| crystal | symmetry | case | theory | remark | result |
|---|---|---|---|---|---|
| amorphous SiO₂ surface with an OH density of 4.1 nm⁻² | - | reaction C3H9OSi* + H* → C3H10OSi at a full inhibitor layer of (diethylamino)trimethylsilane (bound by SiMe3(NEt2) + H* → SiC3H9* + C4H11N; 2.8 per nm²), 1.45 nm² supercell | transition-state theory on ωB97M-V//r2SCAN+rVV10 | r2SCAN+rVV10 missed its lab check on layers' densities and losses; a lower path may exist; an unconfirmed saddle; one patch of a glass that a learned potential made; the loss may only thin the layer; the slab has a lower form; with estimated vibrations | log10 of the net rate per site in s⁻¹, ignoring competing reactions (150 °C) -5.7; log10 of the net rate per site in s⁻¹, ignoring competing reactions (250 °C) -1.7; log10 of the net rate per site in s⁻¹, ignoring competing reactions (350 °C) 0.8; log10 of the net rate per site in s⁻¹, ignoring competing reactions (450 °C) 2.6 |
| C (carbon) | Fd3̄m, cubic | under equibiaxial tensile strain in the (110) plane, relaxed along the normal | r2SCAN | - | distance between the C-C neighbours that the load stretches most (at 10% biaxial strain) 1.710 Å; distance between the C-C neighbours that the load stretches most (at 12% biaxial strain) 1.750 Å; distance between the C-C neighbours that the load stretches most (at 14% biaxial strain) 1.792 Å; distance between the C-C neighbours that the load stretches most (at 16% biaxial strain) 1.839 Å; distance between the C-C neighbours that the load stretches most (at 18% biaxial strain) 1.888 Å; distance between the C-C neighbours that the load stretches most (at 20% biaxial strain) 1.954 Å |
| clean Ru(0001) | - | reaction MoO2Cl2 → MoO2Cl* + Cl* at a full inhibitor layer of bis(dimethylamino)dimethylsilane (bound by SiMe2(NMe2)2 → SiC6H17N2* + ½ H2; 1.9 per nm²), 1.57 nm² supercell | rev-vdW-DF2//r2SCAN+rVV10 | not checked against measurements; the inhibitors move aside, over an unknown barrier; the top may be a constrained point on the way into the layer | transition-state energy (relative to the separated reactants) -0.49 eV |
| gaseous TiCl4(NMe3) | - | name: tetrachloro(trimethylamine)titanium | binary-encounter-Bethe (BEB) theory on Hartree-Fock orbitals with an ωB97M-V threshold | not checked against measurements; Hartree-Fock's electronic state may differ from DFT's | electron-impact ionization rate coefficient (Maxwellian electrons, kT = 2 eV) 3.8e-16 m³/s; electron-impact ionization rate coefficient (Maxwellian electrons, kT = 3 eV) 3.8e-15 m³/s; electron-impact ionization rate coefficient (Maxwellian electrons, kT = 5 eV) 2.8e-14 m³/s; electron-impact ionization rate coefficient (Maxwellian electrons, kT = 10 eV) 1.6e-13 m³/s |
| slab model of the orthorhombic Pca21 Hf₀.₅Zr₀.₅O₂ (011) surface (free-standing, 8 cation layers) | - | polar axis c, Hf and Zr in alternate planes, with 1 × (3 O replaced by 2 N) on each face per 37 Å² cell | r2SCAN+rVV10 | not checked against measurements | mean bond length in cation layer 7 (counted from the polarization's positive face) 2.154 Å; mean bond length in cation layer 8 (counted from the polarization's positive face) 2.061 Å |
| non-crystalline In–Ga–Zn oxide with [In]:[Ga]:[Zn] = 2:3:1 | - | O atom (bonded to 3 In and 1 Zn; 3.69 Å from the defect) at interstitial H (charge +1; as a hydroxyl; nearest metals Ga at 2.4 Å, Ga at 2.7 Å, In at 2.7 Å, Zn at 2.8 Å and Ga at 2.9 Å) | r2SCAN | such values missed their lab check; a learned potential made the glass | quadrupole coupling C_Q of ¹⁷O 1.56 MHz; field-gradient asymmetry η 0.27 |
| the gas-phase dissociative ionization e⁻ + Cu(PMe3) → Cu⁺ + PMe3 + 2 e⁻ | - | - | CCSD(T)//ωB97X-D3(BJ) | not checked against measurements | thermochemical threshold energy at 0 K 8.69 eV |
| Al-Ti compound Al₂Ti | Cmmm, orthorhombic | Ti content 0.2 at.% above stoichiometry, b axis longer than a | PBEsol + transition-state theory with r2SCAN vibrations | the same calculation in r2SCAN missed its lab check on diffusion in compounds; a lower path may exist | Arrhenius activation energy at 300 °C of the net-transport (not tracer) diffusivity of whole formula units (along b) 3.01 eV; log10 of the net-transport (not tracer) diffusivity of whole formula units in cm²/s at 100 °C (along b) -43.8; log10 of the net-transport (not tracer) diffusivity of whole formula units in cm²/s at 300 °C (along b) -29.6; log10 of the net-transport (not tracer) diffusivity of whole formula units in cm²/s at 400 °C (along b) -25.7 |
| the reaction CH3C(C)CCH2* → CH3CC* + CH2C* on Ru/Si-terminated CsCl-type RuSi(110) | - | - | harmonic transition-state theory on optB88-vdW//rev-vdW-DF2 | the same calculation in rev-vdW-DF2 missed its lab check on barriers | log10 of the forward rate constant in s⁻¹ (200 °C) 2.1; log10 of the forward rate constant in s⁻¹ (300 °C) 4.2; log10 of the forward rate constant in s⁻¹ (400 °C) 5.7; log10 of the backward rate constant in s⁻¹ (300 °C, per site at unit coverages) 7.1 |
| surface reaction C₂H₅_ads → C₂H₄_ads + H_ads on TiN(100), N/Ti termination | - | - | r2SCAN+rVV10//rev-vdW-DF2 | the same calculation in rev-vdW-DF2 missed its lab check | activation barrier from the adsorbed reactant 1.35 eV |
| (0001) surface of cobalt with all fcc hollow sites occupied by hydrogen atoms | - | HfCl4 adsorbed, 0.84 nm² supercell | optB88-vdW//r2SCAN+rVV10 | not checked against measurements | molecular adsorption energy (negative if bound) -0.56 eV |
| oxygen vacancy near the a-HfO₂/a-In₃GaZn₂O₈ interface | - | 2.0 Å into the amorphous HfO2 from interface 1, total charge +1, reaction: H in the O vacancy → the vacancy + H on a nearby anion | r2SCAN + transition-state theory with a kT/h prefactor | one path at one site in one model; may include a change elsewhere in the stack; not checked against measurements | log10 of the zero-point-corrected forward rate per second (at 125 °C) -10.3; log10 of the zero-point-corrected forward rate per second (at 400 °C) -0.6 |
| Mo(NH₂)Br₄* → Mo(NH₂)Br₃* + Br* on the Mo/N-terminated β-Mo₂N(001) surface | - | - | harmonic transition-state theory on RPBE//rev-vdW-DF2 | - | log10 of the forward rate constant in s⁻¹ (200 °C) 11.1; log10 of the forward rate constant in s⁻¹ (300 °C) 11.4; log10 of the forward rate constant in s⁻¹ (400 °C) 11.6; log10 of the backward rate constant in s⁻¹ (300 °C, per site at unit coverages) 4.8 |
| Zr(cyclo[C(CH2)CHCHCHCH]) adsorbed on Si-terminated ZrSi2(021) (axes c < a < b) | - | - | rev-vdW-DF2 | this method missed its lab check | formation energy (against Zr(s), CH4(g) and H2(g)) 3.59 eV |
| low-density non-crystalline InGaZnO₄ (mass density 5.53 g/cm³) | - | O atom (bonded to 1 In, 2 Ga and 1 Zn at 1.83 to 2.24 Å), quenched sample no. 2, free of defects | LAK on r2SCAN geometries | such values missed their lab check; a learned potential made the glass | quadrupole coupling C_Q of ¹⁷O -2.98 MHz |
| non-crystalline In–Ga–Zn oxide with [In]:[Ga]:[Zn] = 1:3:2 | - | O atom (bonded to 2 Ga and 2 Zn; 2.97 Å from the defect) at an O vacancy holding two H (charge 0; as two H on metals; the missing O was bonded to 1 In, 1 Ga and 2 Zn; nearest metals Zn at 1.7 Å, Ga at 1.9 Å, Zn at 2.3 Å, In at 2.4 Å and Zn at 3.5 Å) | r2SCAN | such values missed their lab check; a learned potential made the glass | quadrupole coupling C_Q of ¹⁷O -2.53 MHz; field-gradient asymmetry η 0.75 |
| (001)-oriented m-Hf₀.₅Zr₀.₅O₂ (P21/c) between two molybdenum (110) electrodes shorted to each other | - | 8 cation planes thick, ordered alloy, clamped to the polar phase's lattice, twofold axis a along the polar phase's long axis, bcc Mo strained to fit the film, abrupt single-domain model, planes counted from an interface, mean of both sides | r2SCAN+rVV10 | not checked against measurements | mean cation Bader charge in cation plane 1 2.40 e; mean cation Bader charge in cation plane 2 2.66 e; mean cation Bader charge in cation plane 3 2.66 e; mean cation Bader charge in cation plane 4 2.66 e |
| the gas-phase reaction TeBr → Te + Br | - | - | a collision-limit estimate on ωB97M-V//PBE0-D3(BJ) | not checked against measurements; spin-orbit coupling is treated only roughly | log10 of an upper bound on the high-pressure rate constant in s⁻¹ (200 °C) -8.6; log10 of an upper bound on the high-pressure rate constant in s⁻¹ (300 °C) -4.6; log10 of an upper bound on the high-pressure rate constant in s⁻¹ (400 °C) -1.7 |
| initially clean Cu(111) with 13.7 H atoms added per nm² | - | recoil ejection of Cu from the surface, kick along the outward normal to the Cu atom, which has 9 Cu-Cu and 3 Cu-H bonds to the surface and lies 0.79 Å below the highest atom, 0.66 nm² cell at 0 K, one trajectory after a recoil of 5.653 eV | r2SCAN molecular dynamics | - | kinetic energy of the Cu along the normal (at 13.95 fs) 5.31 eV; kinetic energy of the Cu along the normal (at 24.95 fs) 4.86 eV; kinetic energy of the Cu along the normal (at 40.35 fs) 3.96 eV; kinetic energy of the Cu along the normal (at 55.75 fs) 2.92 eV; kinetic energy of the Cu along the normal (at 73.35 fs) 1.82 eV; kinetic energy of the Cu along the normal (at 97.55 fs) 0.99 eV |
| Al,Gd-codoped polar orthorhombic (Pca2_1) HfO₂ with Al on 3.12% and Gd on 3.12% of the cation sites and compensating vacancies on 1.56% of the O sites | - | unstressed, disorder represented by a single Hf₃₀AlGdO₆₃ quasirandom cell | r2SCAN | not checked against measurements | lattice constant a 5.259 Å; lattice constant b 5.041 Å; lattice constant c 5.079 Å |
| diamond cubic silicon | Fd3̄m, cubic | arsenic–arsenic complex (As(Si)–As(Si)), lowest-energy configuration for each charge state | HSEsol | the pair may not be bound | transition level above valence band (+2/+1) 0.51 eV; pressure coefficient of the transition level's height above the valence band (+2/+1) 2 meV/GPa; pressure coefficient of the transition level's depth below the conduction band (+2/+1) -19 meV/GPa |
| slab model of the orthorhombic Pca21 Hf₀.₅Zr₀.₅O₂ (001) surface (free-standing, 6 cation layers) | - | polar axis c, Hf and Zr in alternate planes, 1×2 cell, with 2 × (OH⁻ added on the positive face and H⁺ added on the negative face), doped with 2 Y for Hf and 1 O vacancy per 53 Å² cell, dopants in the outermost cation layer at the polarization's negative face | PBEsol on r2SCAN+rVV10 geometries | not checked against measurements | solution energy (taking up bixbyite Y2O3 and giving off monoclinic HfO2) -0.388 eV per Y |
| gas-phase reaction W(NtBu)2(NMe2)2 → W(NtBu)2H(NMe2) + MeN=CH2 | - | - | transition-state theory on ωB97M-V//PBE0-D3(BJ) | not checked against measurements | log10 of the high-pressure rate constant in s⁻¹ (200 °C) -11.3; log10 of the high-pressure rate constant in s⁻¹ (300 °C) -7.1; log10 of the high-pressure rate constant in s⁻¹ (400 °C) -4.2 |
| amorphous In-Ga-Zn oxide (In:Ga:Zn = 10:1:1) | - | In atom (bonded to 6 O at 2.10 to 2.26 Å) (the lower in coupling of 2 such), defect-free, quenched sample 1 | r2SCAN | such values missed their lab check, which had only other elements; a learned potential made the glass; the sign means little, as η is near 1 | quadrupole coupling C_Q of ¹¹⁵In 178 MHz; field-gradient asymmetry η 0.94 |